Simulation summary

We ran LDA on a neutral In vacancy (site 5 of 5) in In₁₂GaSn₃ (space group P4/mmm) (32 atoms/cell) and found that its electronic density of states near the Fermi level (within about 0.4 eV) is 0.498 states/eV per atom.

When a neutral Ni vacancy in RuNiCu (space group P3m1) (27 atoms/cell) is calculated with r2SCAN+rVV10, the electronic density of states near the Fermi level (within about 0.4 eV) is 1.137 states/eV per atom.

We ran PBEsol on TaRu₂ (space group I4₁/amd) and found that its electronic density of states near the Fermi level (within about 0.4 eV) is 0.922 states/eV per atom.

We ran PBEsol on a neutral Sn interstitial in InAuNiSn (space group P3m1) (36-atom cell) and found that its electronic density of states near the Fermi level (within about 0.4 eV) is 0.433 states/eV per atom.

When Ni3Cu2Al (space group P-3m1) is calculated with HSE06, the electronic density of states near the Fermi level (within about 0.4 eV) is 0.416 states/eV per atom.

We ran r2SCAN on a neutral Ti vacancy (next to 3 C and 3 N) in Ti₄NbCN₄ (space group R3̄m) (40 atoms/cell) and found that its electronic density of states near the Fermi level (within about 0.4 eV) is 0.330 states/eV per atom.

When a Cd substitutional on B (next to 4 N) in B₅N₄As (space group Imm2) (site fraction 1/25) is calculated with GFN1-xTB (tight binding), the electronic density of states near the Fermi level (within about 0.4 eV) is 0.042 states/eV per atom.

When Sr6Y3CdAg5 (space group Pmc21) (middle pair) is calculated with r2SCAN, the electronic density of states near the Fermi level (within about 0.4 eV) is 0.864 states/eV per atom.

When a Ge substitutional on In in inverse perovskite Sc₃InN (site fraction 1/7) is calculated with PBEsol, the electronic density of states near the Fermi level (within about 0.4 eV) is 0.469 states/eV per atom.

When TiAlN₂ (space group I4̄2d) is calculated with TPSS, the electronic density of states near the Fermi level (within about 0.4 eV) is 0.520 states/eV per atom.

We ran HSEsol on a Pb substitutional on Sb in BaSbAs₂ (space group C2/m) (site fraction 1/8) and found that its electronic density of states near the Fermi level (within about 0.4 eV) is 0.115 states/eV per atom.

When a neutral S-on-Se antisite (next to 2 Nb and 1 Pd) in PdNb₂S₂Se₄ (space group C2/m) (27 atoms/cell) is calculated with HSE06, the electronic density of states near the Fermi level (within about 0.4 eV) is 0.126 states/eV per atom.